DFT results

DFT (PBEsol) gives Sc6Ru5Sn [No. 71] a DOS within ~0.4 eV of EF of 0.435 states/eV per atom, a polycrystalline shear modulus in the Voigt-Reuss-Hill approximation of 62.39 GPa, a Young's modulus (Voigt–Reuss–Hill average) of 163.5 GPa, a Poisson's ratio from the Hill-averaged bulk and shear moduli of 0.310, a longitudinal acoustic velocity (polycrystalline average) of 5.533 km s⁻¹ and a shear sound speed (polycrystalline) of 2.902 km s⁻¹.
DFT (PBEsol) gives the (100) surface of Cu2SiSe3 [No. 36] (17.2-Å-thick slab) a valence band maximum below the vacuum level of 4.76 eV.
WC predicts that the (11-20) surface of SrMgZn2Si2 [No. 164] (4.2-Å-thick slab) has a valence band maximum below the vacuum level of 3.89 eV.
DFT (PBEsol) predicts that the (10-10) surface of Pt3SeTe5 [No. 157] (18.1-Å-thick slab) has a calculated energy band gap of 0.00 eV.
PET-MAD-S 1.6 (machine-learned potential) gives Si substituting for Ga in Y2IrGa3 [P63/mmc] (1 in 18) a substitution energy E_sub of 0.06 eV.
hybrid DFT (HSE06) predicts that a substitutional I impurity at the Te site (I_{Te}) in GaSiTe4 [No. 82] (on 1 of 20 sublattice sites) has a DOS within ~0.4 eV of EF of 0.549 states/eV per atom.
DFT-LDA predicts that Ba3AsPS8 [No. 156] has a strong-absorption onset (α = 10 μm⁻¹) of 2.947 eV, an optical reflectivity at a wavelength of 589 nm of 21.65 %, a n at 589 nm of 2.736, an extinction coefficient k at 589 nm of 0.102, a n at 193 nm of 2.086 and an extinction coefficient k at 193 nm of 1.869.
MACE-MPA-0 (machine-learned potential) gives a substitutional Li impurity at the Be site (Li_{Be}) in Sr3BeN2O [No. 123] (on 1 of 4 sublattice sites) a substitution energy E_sub of 2.33 eV.